Computed values

With LDA, we obtain for V6Ga2CN (space group C2/m, no. 12) (remark: doubtful: it includes the strain energy of another functional's geometry) a mixing energy relative to V3GaC and V3GaN in the Cmcm structure of -1.563 meV per atom.